Q: What does r²SCAN give for orthorhombic TiWSi4 (Amm2) (-3.6% [001] uniaxial strain)?
A: The distance from Ti to its farthest first-shell neighbor is 2.654 Å and the mean transverse normal strain is 0.917 %.

Q: What does GGA-PBEsol give for W2Ti2Si3Ge (Pmm2) (+1% biaxial strain in the (010) plane)?
A: The distance from Ti to its farthest first-shell neighbor is 3.072 Å and the strain along the (010) plane normal is -0.832 %.

Q: What does PBE+D3(BJ) give for monoclinic Hf2TiSnS8 (Cm) (ε_biax = +3% in the (100) plane)?
A: The distance from Ti to its farthest first-shell neighbor is 2.569 Å and the strain along the (100) plane normal is -1.756 %.

Q: What does GGA-PBE give for ZrTi7N4 (Amm2) (-3% uniaxial strain along [001])?
A: The distance from Ti to its farthest first-shell neighbor is 2.127 Å and the mean transverse normal strain is 0.639 %.